According to WC, the (101) surface of HfMoSi4 [P4/mmm] (12.0 Å film) has a workfunction of 4.8 eV. At the DFT (r2SCAN) level, Li4Y3LuPt4Ge4 [P-43m, No. 215] (remark: doubtful: the cell isn't fully relaxed) shows a directional harmonic mean hole mass ⟨1/mh*⟩⁻¹ of 0.207 m₀ and an enthalpy of mixing ΔH_mix from the F-43m end members LiLuPtGe and LiYPtGe of -0.064 meV atom⁻¹. According to r2SCAN+D3(BJ), RbLi2AcBi2 [C2/m, No. 12] has a volume per atom of 33 Å³ per atom. According to DFT (r2SCAN), the point defect Sr(La) (3-fold site) in La5Pt2Sn [Fmmm, No. 69] (1 of 20 replaced) has an a-axis lattice constant of 11.73 Å, a cell parameter along the b axis of 11.67 Å, a lattice constant c of 14.04 Å, an average nearest-neighbor distance at the 3-coordinate dopant site of 3.239 Å and a volumetric strain based on volume per atom of 0.499 %. At the DFT (r2SCAN) level, Zn substituting for Tl in NaSr2TlCl6 [R3] (1 in 4) shows a M_tot per cell of 1 Bohr magnetons and a max. atomic spin moment ms of 0.417 Bohr magnetons. At the HSEsol+SOC level, Pt2GeSi2(010) [P2_1/m, No. 11] (t_film = 7.2 Å) shows a workfunction of 4.7 eV. According to hybrid DFT (HSE06), the point defect Ta(Ti) in TiSi2 [P3_212, No. 153] (1 of 9 replaced) has a N(E) within ~0.4 eV of EF of 0.292 states/eV per atom. According to DFT-PBEsol, the point defect Bi(As) (site 3 of 5) in Ga6PAs5 [Pm, No. 6] (1 of 10 replaced) has a theoretical energy gap between occupied and unoccupied states of 0.121 eV and a theoretical largest gap near EF of 0.214 eV. According to DFT-PBEsol, the point defect V(O) (q = 0) (site 1 of 5) in Ca4Bi6O13 [Amm2, No. 38] (relative to the pure elements, supercell of 46 atoms) has an E_f of 2.0 eV. According to DFT (LDA), a free-standing 2D crystal of Pt3SeS5 [Cm, No. 8] (1L) (remark: doubtful: it includes the strain energy of another functional's geometry) has an enthalpy of formation of -0.4 eV per atom. At the hybrid DFT (HSE06) level, Ni(0001) [R-3m, No. 166] (t_film = 12.0 Å) (remark: doubtful) shows a workfunction of 4.1 eV. In experiments on Ni (Fm-3m), the work function is 5.15 eV (clean metal electrode). According to DFT (r2SCAN), the point defect Rh(Al) (q = 0) (14-fold site) in Rh3Ni3Cu2Al8 [P4/mmm, No. 123] (relative to the pure elements, supercell of 32 atoms) has an E_f of 1.4 eV. According to DFT (LDA), In2GaSb3 [P2_1, No. 4] (remark: doubtful: the k-points may have missed a band edge, or a crossing of bands) has a theoretical energy gap between occupied and unoccupied states of 0.066 eV. According to AM05, the point defect Cl(B) in La3Rh9B2Sb [P-3m1, No. 164] (1 of 4 replaced) (remark: doubtful: it includes the strain energy of another functional's geometry) has a ΔE_sub of 2.4 eV. At the HSE12s level, Ba2CaLaTe4 [P2/m, No. 10] shows a Debye temperature from elastic wave velocities of 202.1 K. At the DFT-PBEsol level, Co5Si(110) [P4/mmm, No. 123] (t_film = 3.6 Å) shows an average nearest-neighbor distance of 2.278 Å, a slab thickness between the outermost nuclei of 2.315 Å and a min. internuclear distance of 2.256 Å.